| Compound | Space group | Case | Method | Remark | Result |
|---|---|---|---|---|---|
| HfZrO₄ (HZO) | Pc, no. 7 | defect pair of Sr incorporated on the Hf sublattice and an O monovacancy, polar orthorhombic phase, alternating Hf/Zr (001) layers, charge state -2, O site coordinated by 2 Hf (2.04–2.13 Å) and 1 Zr (2.17 Å) | r²SCAN | the vacancy's electrons may be shared out unevenly | Bader charge of O (one atom 3.0 Å from the defect's centre) -1.35 e; Bader charge of O (mean over 2 atoms 3.1 Å from the defect's centre) -1.34 e; Bader charge of O (one atom 3.3 Å from the defect's centre) -1.36 e; Bader charge of Zr (one atom 3.4 Å from the defect's centre) 2.62 e; Bader charge of O (mean over 3 atoms 3.4 Å from the defect's centre) -1.35 e; Bader charge of O (one atom 3.7 Å from the defect's centre) -1.36 e |
| bare Co(0001) | - | O atom (in CO; bonded to C; one of 2 alike) of the adsorbed product of the step Co(C5H5)(CO)* → Co(C5H5)* + CO* (earlier: CoCp(CO)2 dissociates at its bond to CO), coverage 1.19 per nm² | r²SCAN on r²SCAN+rVV10 geometries | the product may have lower forms | Bader charge of O (ground state) -1.16 e; Bader charge of O (with the core hole, counting its charge) -0.73 e; adsorbate's gain of Bader electrons with the core hole (which overstates the charge transfer) 1.01 |
| hydroxylated anatase TiO2(001), with 4.7 terminal OH per nm² | - | surface O atom (bonded to H and Ti, and to Hf of the adsorbate; 0.3 Å above the adsorbate-free surface's top heavy atom) beside intact adsorbed HfF4, coverage 0.78 per nm² | r²SCAN on r²SCAN+rVV10 geometries | the real surface's full reconstruction is left out | Bader charge of O (ground state) -1.25 e; Bader charge of O (with the core hole, counting its charge) -0.95 e |
| monoclinic zirconia | - | defect pair of Cl incorporated on the O sublattice and Ga incorporated on the Zr sublattice, net charge 0, at the O lattice position having 3 Zr atoms 2.05 to 2.16 Å away | r²SCAN | - | Bader charge of O (one atom 3.4 Å from the defect's centre) -1.36 e; Bader charge of Zr (one atom 3.5 Å from the defect's centre) 2.60 e; Bader charge of O (one atom 3.5 Å from the defect's centre) -1.30 e; Bader charge of O (one atom 3.7 Å from the defect's centre) -1.36 e; Bader charge of O (one atom 3.9 Å from the defect's centre) -1.30 e; Bader charge of O (one atom 4.0 Å from the defect's centre) -1.31 e |
| (0001)-oriented wurtzite-phase ZnO, surface-hydroxylated to 5.6 bridging OH groups/nm² | - | surface O atom (bonded to 2 H and Zn; donating an H bond to I, donating an H bond to O; 0.6 Å above the adsorbate-free surface's top heavy atom) beside reacted SiH2I2 (split into SiH2 (on O) and 2 × I (on Zn)), 0.92 nm⁻² coverage | r²SCAN on r²SCAN+rVV10 geometries | the slab has an unscreened polarization field; other products may be lower | Bader charge of O (ground state) -1.34 e; Bader charge of O (with the core hole, counting its charge) -0.85 e |
| (101)-oriented α-cristobalite SiO₂ with 4.9 × 10¹⁴ surface OCH₃ groups/cm² | - | surface O atom (bonded to C and Si, and to Hf of the adsorbate; 0.8 Å below the adsorbate-free surface's top heavy atom) beside intact adsorbed HfCl4, 0.61 nm⁻² coverage | r²SCAN on r²SCAN+rVV10 geometries | - | Bader charge of O (ground state) -1.38 e; Bader charge of O (with the core hole, counting its charge) -0.80 e |
| monoclinic HfO2 | P21/c | Si on Hf's site next to interstitial Li, charge -1 | r²SCAN | - | Bader charge of O (mean over 3 atoms 2.2 Å from the defect's centre) -1.34 e; Bader charge of O (one atom 2.3 Å from the defect's centre) -1.47 e; Bader charge of O (one atom 2.4 Å from the defect's centre, the lower in value of 2 sorts there) -1.45 e; Bader charge of O (one atom 2.4 Å from the defect's centre, the higher in value of 2 sorts there) -1.31 e; Bader charge of O (one atom 2.6 Å from the defect's centre) -1.47 e; Bader charge of O (one atom 3.1 Å from the defect's centre) -1.33 e |
| pristine TiN (100) facet | - | O atom (in C4H10O3P; bonded to P, and to Ti of the surface; one of 2 alike) of reacted BuPO3H2 (split into C4H10O3P (on Ti) and H (on Ti)), 0.56 nm⁻² coverage | r²SCAN on r²SCAN+rVV10 geometries | other products may be lower | Bader charge of O (ground state) -1.47 e; Bader charge of O (with the core hole, counting its charge) -0.86 e; adsorbate's gain of Bader electrons with the core hole (which overstates the charge transfer) 0.33 |
| pristine Cu₂O (111) facet | - | O atom (bonded to C, and to 2 Cu of the surface) of intact adsorbed Mo(CO)6, 0.81 nm⁻² coverage | r²SCAN on r²SCAN+rVV10 geometries | another termination may be more stable; the surface is metastable, as it has a lower form; partly dissociated, with a bond stretched by over 18%; includes a rearrangement of the slab; a bond of the surface opens; less sure, as electrons probably drifted into a level that the hole pulls down | Bader charge of O (with the core hole, counting its charge) -0.75 e; adsorbate's gain of Bader electrons with the core hole (which overstates the charge transfer) 0.43 |
| V₂N (divanadium nitride) | P3̄1m, no. 162 | O interstitial defect, alternative low-energy O site with 6 V + 1 N neighbours, host N atoms pushed off their lattice sites, 1.89 Å from the closest ideal V site | r²SCAN | - | Bader charge of O -1.36 e; Bader volume of O 8.3 Å³ |
| hydroxylated β-Ga2O3(010), with 5.8 terminal OH and 5.8 bridging OH per nm² | - | O atom (in HO2; bonded to H and O) of the adsorbed product of the step OH* + H2O2 → OOH* + H2O, coverage 0.73 per nm² | r²SCAN on r²SCAN+rVV10 geometries | the product may have lower forms; less sure, as electrons probably drifted into a level that the hole pulls down | Bader charge of O (with the core hole, counting its charge) -0.43 e; adsorbate's gain of Bader electrons with the core hole (which overstates the charge transfer) 0.28 |
| bixbyite yttrium oxide | - | Bi incorporated on the Y sublattice, charge +2, on the Y site with 6 O at 2.28 Å, atom: O with 1 Bi at 2.14 Å and 3 Y at 2.32 to 2.42 Å, 2.1 Å from the defect | r²SCAN | - | Bader charge of O (ground state) -1.32 e; change in the Bader charge of O (from the perfect crystal) 0.15 e |
| amorphous SiO2 between W(110) electrodes with 1.8 more O per nm² | - | O atom (bonded to 1 Si at 1.58 Å and 1 Al at 1.74 Å with an angle of 142°; bonded to the added Al; 3.6 Å into the amorphous SiO2 from the electrode's outer plane) at Al on Si's site (3.0 Å into the amorphous SiO2 from the electrode's outer plane) in a stack | r²SCAN | one small model of the interface; the stack has a lower, rebuilt form; includes a wider rearrangement of the stack | Bader charge of O (ground state) -1.67 e; gain of electrons on the atom with a core hole (in the bands within about 1 eV of the Fermi level) 0.00 |
| bixbyite In2O3 | Ia-3 | Al on In's site next to W on In's site, charge +3, on the In site with 6 O at 2.13 to 2.23 Å | r²SCAN | - | Bader charge of O (one atom 1.1 Å from the defect's centre) -1.35 e; Bader charge of O (one atom 1.5 Å from the defect's centre) -1.15 e; Bader charge of O (one atom 2.3 Å from the defect's centre) -1.40 e; Bader charge of O (one atom 2.6 Å from the defect's centre) -1.40 e; Bader charge of O (one atom 2.8 Å from the defect's centre) -1.19 e; Bader charge of O (one atom 2.9 Å from the defect's centre, the lower in value of 2 sorts there) -1.26 e |
| HfB2 | P6/mmm | interstitial O, most stable site, O next to 1 B | r²SCAN | - | Bader charge of O -1.52 e; Bader volume of O 7.8 Å³ |
| pristine GaN (101̄0) facet | - | O atom (in C6O5W; bonded to C, and to Ga of the surface; O-C 1.27 Å, O-surface Ga 2.03 Å) of reacted W(CO)6 (split into C6O5W (on Ga and N) and O (on Ga)), 1.01 nm⁻² coverage | r²SCAN on r²SCAN+rVV10 geometries | other products may be lower | Bader charge of O (ground state) -1.23 e; Bader charge of O (with the core hole, counting its charge) -0.75 e; adsorbate's gain of Bader electrons with the core hole (which overstates the charge transfer) 0.38 |